First-principles data

formula & case & functional & clamped-ion term e33^(0) [C m⁻²] & internal-strain term of e33 [C m⁻²] & clamped-ion C33 [GPa] \\
\hline
polar Pca2₁ phase of ZrO$_{2}$ with 6.25 cat.% Ho and compensating vacancies on 1.56% of O sites & mechanically free, single Zr$_{30}$Ho$_{2}$O$_{63}$ SQS, monodomain, long axis as 1, polarization as 3, sign of P taken from the fluorite reference & r2SCAN+rVV10 & 0.61 & -2.13 & 416 \\
polar orthorhombic ZrO$_{2}$ (space group Pca2_1) with 6.25% of the cations replaced by Mg and 12.5% by Nb & mechanically free, single Zr$_{26}$Nb$_{4}$Mg$_{2}$O$_{64}$ SQS, monodomain, long axis as 1, polarization as 3, sign of P taken from the fluorite reference & r2SCAN+rVV10 & 0.63 & -2.41 & 426 \\
polar orthorhombic ZrO$_{2}$ (space group Pca2_1) with 6.25% of the cations replaced by Zn and 6.25% by Mo & mechanically free, single Zr$_{28}$Zn$_{2}$Mo$_{2}$O$_{64}$ SQS, monodomain, long axis as 1, polarization as 3, sign of P taken from the fluorite reference & r2SCAN+rVV10 & 0.65 & -2.60 & 422 \\
polar Pca2₁ phase of Hf$_{0.5}$Zr$_{0.5}$O$_{2}$ with 6.25 cat.% Tb and compensating vacancies on 1.56% of O sites & mechanically free, single Hf$_{15}$Zr$_{15}$Tb$_{2}$O$_{63}$ SQS, monodomain, long axis as 1, polarization as 3, sign of P taken from the fluorite reference & r2SCAN+rVV10 & 0.60 & -2.09 & 428 \\
polar orthorhombic (Pca21) Hf0.5Zr0.5O2 with Ca on 3.12% of the cation sites and Ta on 6.25% of the cation sites & stress-free, one quasi-random Zr15Hf14Ta2CaO64 cell, single domain, axis 1 the long one and 3 along the polarization as counted from fluorite & r2SCAN+rVV10 & 0.64 & -2.11 & 437 \\